Computed values

* C DB backed by three Si atoms near the interface of SiO<sub>2</sub> with the polar faces of 4H-SiC, interface model 2, 0.8 Å into the 4H-SiC from interface 2, the C face, (000-1), of 4H-SiC against SiO2, total charge 0, reaction: C• + H2 → C-H + H: r2SCAN (remark: one path at one site in one model; the same calculation in HSE06 missed its lab check) E<sub>IS</sub> − E(DB⁰) − E(H<sub>2</sub>, gas) 0.92 eV, ΔE<sub>TS</sub> vs. DB⁰ + H<sub>2</sub>(g) 0.96 eV, energy change from the isolated neutral dangling bond and gaseous H<sub>2</sub> to the final state 0.75 eV, reaction energy at infinite separation of reactants and products 0.34 eV